Calculations on the aqueous reaction S(O)2(OH)(OOH) + H16Si10 (SMILES [SiH2]1[SiH]2[SiH2][SiH]3[SiH2][SiH]1[SiH2][SiH]([SiH2]2)[SiH2]3) → H2SO4 + H16OSi10 (SMILES O[Si]12[SiH2][SiH]3[SiH2][SiH]([SiH2][SiH]([SiH2]3)[SiH2]1)[SiH2]2) (undissociated molecules at 1 mol/L in pure water, no explicit solvent) with LC-ωPBE-D3(BJ)/SMD//B3LYP-D4 (remark: checked against only a few measurements) yield a Gibbs free energy of reaction at 25 °C of -420.7 kJ mol⁻¹.
With r²SCAN-D4/SMD//B3LYP-D4, we obtain for the aqueous reaction H2O + Ge(OH)(OGeOH) → Ge(OH)2 + Ge(OH)2 (undissociated molecules at 1 mol/L in pure water, no explicit solvent) (remark: checked against only a few measurements) a Gibbs free energy of reaction at 25 °C of -9.1 kJ mol⁻¹.